HSE06 predicts that La on C's site in Si2CN4 in Aea2 has a dNN(La–N) at q = +3 of 2.44 Å, a Δr(La) from the lattice site, q = +3 of 2.24 Å, a dNN(La–N) at q = +2 of 2.30 Å, a Δr(La) from the lattice site, q = +2 of 2.48 Å, a dNN(La–N) at q = +1 of 2.24 Å and a Δr(La) from the lattice site, q = +1 of 1.98 Å.